DFT results

## V2In [I4/mmm], +1.5% uniaxial strain along [001]
r2SCAN results
mean transverse strain: -0.373 %

## Al1 Ga1 In1 N3 [P3m1, no. 156], uniaxially strained by -1% along [0001]
r2SCAN results
mean transverse strain: 0.216 %

## stannite-type Cu2HgSnSe4, uniaxially strained by +1.5% along [110]
r2SCAN results
mean transverse strain: -0.496 %

## Cu1 Ir1 Sr1 Zn1 [R3m, no. 160], uniaxially strained by -1% along [1-100]
r2SCAN results
mean transverse strain: 0.278 %

## MgHgGe2As4 [I-4], +2.4% uniaxial strain along [001]
r2SCAN results
mean transverse strain: -0.811 %

## Ag3 Ba2 Li1 Y2 [I4mm, no. 107], uniaxially strained by -1% along [001]
r2SCAN results
mean transverse strain: 0.297 %

## Al1 C2 Hf1 [P4/mmm, no. 123], uniaxially strained by -2.4% along [001]
r2SCAN results
mean transverse strain: 0.553 %

## 2H-CuAlO2, uniaxially strained by -3% along [1-100]
r2SCAN results
mean transverse strain: 0.542 %

## ordered SrMgSi0.5Ge0.5 [P4mm, no. 99], uniaxially strained by -1.5% along [110]
r2SCAN results
mean transverse strain: 0.337 %

## RbNaTeCl6 [P312], -3.6% uniaxial strain along [1-100]
r2SCAN results
mean transverse strain: 1.520 %

## B2 N1 P1 [P-4m2, no. 115], uniaxially strained by +2% along [001]
r2SCAN results
mean transverse strain: -0.369 %

## Zr2Pt2Se7Te [P3m1], +1.5% uniaxial strain along [1-100]
r²SCAN+D3(BJ) results
mean transverse strain: -0.559 %

## MgLa2SnO6 [R-3], +0.8% uniaxial strain along [0001]
r2SCAN results
mean transverse strain: -0.162 %

## Mg2CoSn [P63/mmc], +1% uniaxial strain along [11-20]
r2SCAN results
mean transverse strain: -0.301 %

## Ga1 P1 Pt5 [P4/mmm, no. 123], uniaxially strained by -3% along [110]
r2SCAN results
mean transverse strain: 0.874 %

## C1 Mg1 N2 [R-3m, no. 166], uniaxially strained by +1% along [0001]
r2SCAN results
mean transverse strain: -0.283 %

## wurtzite MgTe, uniaxially strained by -1% along [11-20]
r2SCAN results
mean transverse strain: 0.329 %

## Cd5S3Te2 [I-4m2], -0.75% uniaxial strain along [001]
HSE06 results
mean transverse strain: 0.294 %

## Mo1 Nb1 S3 Se1 [P3m1, no. 156], uniaxially strained by -1.5% along [11-20]
r²SCAN+D3(BJ) results
mean transverse strain: 0.301 %

## Mo1 Nb2 Zn1 [P4/mmm, no. 123], uniaxially strained by -1.5% along [110]
r2SCAN results
mean transverse strain: 0.530 %

## Mg5SSeTe3 [R3m], +0.8% uniaxial strain along [0001]
r2SCAN results
mean transverse strain: -0.223 %

## Al1 B1 P2 [P-4m2, no. 115], uniaxially strained by -0.5% along [110]
r2SCAN results
mean transverse strain: 0.137 %

## As2 In7 P2 Sb3 [R3m, no. 160], uniaxially strained by +1.2% along [0001]
r2SCAN results
mean transverse strain: -0.274 %

## Ti3Cu4 [I4/mmm], +1% uniaxial strain along [001]
r2SCAN results
mean transverse strain: -0.345 %